GdCoPb5 [P4/mmm], on the lattice of GdCoIn5 by LDA+U => net magnetic moment μ 1.04 μB per atom
MnIrO4 [P2/m], +1% biaxial strain in the (100) plane by mBEEF (remark: doubtful) => net magnetic moment μ 0.34 μB per atom
MnB2 [P6/mmm] by HSE => net magnetic moment μ 0.00 μB per atom; vs experimental value: saturation moment per atom = 0.0633 μB (AlB2 type)
orthorhombic Ag2Ni3Rh [Amm2] by HSE => net magnetic moment μ 0.50 μB per atom